Calculated properties

Task: estimate the r2SCAN ΔSCF on r2SCAN+rVV10 geometries result for a surface Ta atom (bonded to H and 5 N; 0.5 Å below the adsorbate-free surface's top heavy atom) beside reacted HI (split into I (on Ta) and H (on Ta)) on clean, distorted cubic TaN(100) surface (adsorbate coverage of 0.65 per nm²) (remark: its lab check passed, but had no case like this; the thin slab distorts; the surface is metastable, as it has a lower form; the slab is probably too thin, so it may be 0.4 eV off; other products may be lower).
Answer: Ta 4f7/2 chemical shift referenced to the substrate's own Ta 4f7/2 line -0.17 eV, Ta 4f7/2 core-level shift excluding final-state screening, relative to the same line of the substrate -0.34 eV and Ta 4f7/2 XPS shift due to final-state effects, measured from the substrate's own peak 0.17 eV